compound  symmetry  case  method  remark  result
Co₈Ge₃Si₅  No. 146  -  HSE06  -  calculated E_LUMO − E_HOMO 0.055 eV; calculated width of the largest electronic gap close to EF 0.304 eV
La₂YLuO₆  No. 14  Hf atom occupying a Lu lattice site (Hf_Lu), substitution level 1/4  HSE06  -  calculated E_LUMO − E_HOMO 0.000 eV
CdHg₃Se₄  No. 121  I atom occupying a Se lattice site (I_Se), substitution level 1/16  r2SCAN  -  calculated E_LUMO − E_HOMO 0.000 eV
In₄Al₃P₄As₃  No. 1  neutral P on the Al site (P_Al) (next to 4 P), 28-atom supercell  rev-vdW-DF2  -  calculated E_LUMO − E_HOMO 0.019 eV
Ga₆Al₂NP₇  No. 8  -  r2SCAN+D3(BJ)  -  calculated E_LUMO − E_HOMO 0.122 eV
InGa₅S₆  No. 156  Sn atom occupying an In lattice site (Sn_In), substitution level 1/4  MS-B86bl  -  calculated E_LUMO − E_HOMO 0.000 eV
YWN3  Cmcm  neutral W interstitial, 30-atom cell  HSE06  -  calculated E_LUMO − E_HOMO 1.002 eV
Y6TaNbO14  C2/m  neutral O vacancy (site 4 of 5), 44-atom cell  HSE06  doubtful: two programs disagree under PBEsol  calculated E_LUMO − E_HOMO 1.379 eV; net μ_spin per cell 2 μB
epsilon-InSe  No. 187  Be atom occupying a Se lattice site (Be_Se) (site 2 of 2), substitution level 1/16  r2SCAN+rVV10  -  calculated E_LUMO − E_HOMO 0.000 eV
Zn₂SiO₄-II  -  Pt atom occupying a Si lattice site (Pt_Si), substitution level 1/4  LDA  -  calculated E_LUMO − E_HOMO 0.407 eV
Mn₂FeC₆N₆  No. 162  neutral Mn monovacancy (V_Mn), 30-atom supercell  r2SCAN  -  calculated E_LUMO − E_HOMO 0.742 eV
RbZn₄P₃  No. 166  Te atom occupying a P lattice site (Te_P) (4-fold site), substitution level 1/12  PBEsol+D3  -  calculated E_LUMO − E_HOMO 0.000 eV
Sn₃Ge₇Si₆  No. 8  neutral Si on the Ge site (Si_Ge) (site 1 of 7), 48-atom supercell  HSE06  -  calculated E_LUMO − E_HOMO 0.080 eV
Ge11Si  Pm  Al substituting for Si, 1 in 4  GFN1-xTB (tight binding)  -  calculated E_LUMO − E_HOMO 0.000 eV
CdSnAs₂  No. 115  Bi atom occupying an As lattice site (Bi_As), substitution level 1/16  HSE06  -  calculated E_LUMO − E_HOMO 0.101 eV
PbCdSnS₃  No. 156  neutral Cd on the Sn site (Cd_Sn), 24-atom supercell  SOGGA  -  calculated E_LUMO − E_HOMO 0.099 eV